LAK run on D03 LaMg3, after r2SCAN structural relaxation finished: ρλ at constant λ = 17.9 ×10⁻¹⁶ Ω m²
DFT (r2SCAN) run on LuNi2Si2 [I4/mmm, #139] (remark: not checked against measurements) finished: ρλ along the a axis at constant λ = 11.5 ×10⁻¹⁶ Ω m², (ρ₀λ)_c, constant mean free path = 7.39 ×10⁻¹⁶ Ω m², ρλ averaged over directions at constant λ = 9.70 ×10⁻¹⁶ Ω m²
DFT (r2SCAN) run on Zr5Ge3 [P63/mcm, #193], after r2SCAN structural relaxation finished: ρλ along the a axis at constant λ = 32.4 ×10⁻¹⁶ Ω m², (ρ₀λ)_c, constant mean free path = 17.7 ×10⁻¹⁶ Ω m², ρλ (constant λ, from direction-averaged σ) = 25.4 ×10⁻¹⁶ Ω m²
r2SCAN with spin–orbit coupling run on Li2CdSn [Fm-3m, #225], after r2SCAN structural relaxation (remark: the lattice has imaginary phonons at 295 K in one or more functionals) finished: ρλ at constant λ = 13.4 ×10⁻¹⁶ Ω m²
LAK run on LaIrGe [I41md], r2SCAN structure finished: ρλ along the a axis at constant λ = 31.9 ×10⁻¹⁶ Ω m², (ρ₀λ)_c, constant mean free path = 45.2 ×10⁻¹⁶ Ω m², ρλ (constant λ, from direction-averaged σ) = 35.3 ×10⁻¹⁶ Ω m²
DFT-PBEsol run on LiPtIn2 [Fm-3m, #225], after r2SCAN structural relaxation finished: ρλ at constant λ = 11.9 ×10⁻¹⁶ Ω m²
hybrid DFT (HSE06) run on CaPdSi [P21/c, #14], structure optimized with r2SCAN, axes chosen so that c > a > b finished: ρλ (constant λ, from direction-averaged σ) = 28.8 ×10⁻¹⁶ Ω m²
hybrid DFT (HSE06) run on La2H5 [I41/amd, #141], after r2SCAN structural relaxation finished: ρλ along the a axis at constant λ = 64.8 ×10⁻¹⁶ Ω m², (ρ₀λ)_c, constant mean free path = 28.2 ×10⁻¹⁶ Ω m², ρλ (constant λ, from direction-averaged σ) = 45.2 ×10⁻¹⁶ Ω m²
TASK run on orthorhombic Ni2Si (remark: not checked against measurements) finished: ρλ along the a axis at constant λ = 10.5 ×10⁻¹⁶ Ω m², ρλ along the b axis at constant λ = 11.2 ×10⁻¹⁶ Ω m², (ρ₀λ)_c, constant mean free path = 12.4 ×10⁻¹⁶ Ω m², ρλ averaged over directions at constant λ = 11.3 ×10⁻¹⁶ Ω m²
hybrid DFT (HSE06) run on Mg3Hg [P63/mmc, #194], after r2SCAN structural relaxation finished: ρλ along the a axis at constant λ = 18.1 ×10⁻¹⁶ Ω m², (ρ₀λ)_c, constant mean free path = 25.3 ×10⁻¹⁶ Ω m², ρλ (constant λ, from direction-averaged σ) = 20.0 ×10⁻¹⁶ Ω m²
DFT-PBEsol run on MgPt5P [P4/mmm, #123], after r2SCAN structural relaxation finished: ρλ along the a axis at constant λ = 15.1 ×10⁻¹⁶ Ω m², (ρ₀λ)_c, constant mean free path = 14.7 ×10⁻¹⁶ Ω m², ρλ (constant λ, from direction-averaged σ) = 15.0 ×10⁻¹⁶ Ω m²
r2SCAN with spin–orbit coupling run on Zr5Sb4 [P63/mcm, #193], after r2SCAN structural relaxation finished: ρλ along the a axis at constant λ = 27.3 ×10⁻¹⁶ Ω m², (ρ₀λ)_c, constant mean free path = 13.0 ×10⁻¹⁶ Ω m², ρλ (constant λ, from direction-averaged σ) = 20.0 ×10⁻¹⁶ Ω m²
r2SCAN with spin–orbit coupling run on LuOs3B2 [P6/mmm], r2SCAN structure finished: ρλ along the a axis at constant λ = 16.3 ×10⁻¹⁶ Ω m², (ρ₀λ)_c, constant mean free path = 12.9 ×10⁻¹⁶ Ω m², ρλ (constant λ, from direction-averaged σ) = 15.0 ×10⁻¹⁶ Ω m²
DFT (r2SCAN) run on B2 HfRu [Pm-3m], r2SCAN structure finished: ρλ at constant λ = 23.1 ×10⁻¹⁶ Ω m²
RPBE run on CaF2-type PtAl2 (remark: not checked against measurements) finished: ρλ at constant λ = 8.42 ×10⁻¹⁶ Ω m²
DFT (r2SCAN) run on BaCu [P63/mmc, #194], after r2SCAN structural relaxation (remark: without dispersion, so weakly bound layers or chains may lie too far apart) finished: ρλ along the a axis at constant λ = 31.3 ×10⁻¹⁶ Ω m², (ρ₀λ)_c, constant mean free path = 33.3 ×10⁻¹⁶ Ω m², ρλ (constant λ, from direction-averaged σ) = 32.0 ×10⁻¹⁶ Ω m²
r2SCAN with spin–orbit coupling run on tetragonal SnP, after r2SCAN structural relaxation finished: ρλ along the a axis at constant λ = 8.98 ×10⁻¹⁶ Ω m², (ρ₀λ)_c, constant mean free path = 70.5 ×10⁻¹⁶ Ω m², ρλ (constant λ, from direction-averaged σ) = 12.7 ×10⁻¹⁶ Ω m²
hybrid DFT (HSE06) run on Li2PdIn [F-43m, #216], after r2SCAN structural relaxation finished: ρλ at constant λ = 8.95 ×10⁻¹⁶ Ω m²
TASK run on tetra-auricupride (CuAu) (remark: not checked against measurements; the lattice has imaginary phonons at 295 K in one or more functionals) finished: ρλ along the a axis at constant λ = 7.35 ×10⁻¹⁶ Ω m², (ρ₀λ)_c, constant mean free path = 9.09 ×10⁻¹⁶ Ω m², ρλ averaged over directions at constant λ = 7.85 ×10⁻¹⁶ Ω m²
DFT-PBEsol run on Mg3Cd [P63/mmc], r2SCAN structure finished: ρλ along the a axis at constant λ = 12.7 ×10⁻¹⁶ Ω m², (ρ₀λ)_c, constant mean free path = 14.0 ×10⁻¹⁶ Ω m², ρλ (constant λ, from direction-averaged σ) = 13.1 ×10⁻¹⁶ Ω m²
DFT (r2SCAN) run on HfIrSn [P-62m, #189], after r2SCAN structural relaxation finished: ρλ along the a axis at constant λ = 304 ×10⁻¹⁶ Ω m², (ρ₀λ)_c, constant mean free path = 13.4 ×10⁻¹⁶ Ω m², ρλ (constant λ, from direction-averaged σ) = 36.9 ×10⁻¹⁶ Ω m²
r2SCAN with spin–orbit coupling run on SrPdCd2 [Cmcm, #63], r2SCAN-relaxed structure, a < c < b finished: ρλ along the a axis at constant λ = 14.3 ×10⁻¹⁶ Ω m², ρλ along the b axis at constant λ = 25.7 ×10⁻¹⁶ Ω m², (ρ₀λ)_c, constant mean free path = 12.4 ×10⁻¹⁶ Ω m², ρλ (constant λ, from direction-averaged σ) = 15.8 ×10⁻¹⁶ Ω m²
DFT-PBEsol run on LaZn4 [Cmcm], r2SCAN structure, axes c < a < b finished: ρλ along the a axis at constant λ = 18.6 ×10⁻¹⁶ Ω m², ρλ along the b axis at constant λ = 18.4 ×10⁻¹⁶ Ω m², (ρ₀λ)_c, constant mean free path = 13.2 ×10⁻¹⁶ Ω m², ρλ (constant λ, from direction-averaged σ) = 16.3 ×10⁻¹⁶ Ω m²
LAK run on D8m Mo5Si3 (remark: not checked against measurements) finished: ρλ along the a axis at constant λ = 15.3 ×10⁻¹⁶ Ω m², (ρ₀λ)_c, constant mean free path = 18.5 ×10⁻¹⁶ Ω m², ρλ averaged over directions at constant λ = 16.2 ×10⁻¹⁶ Ω m²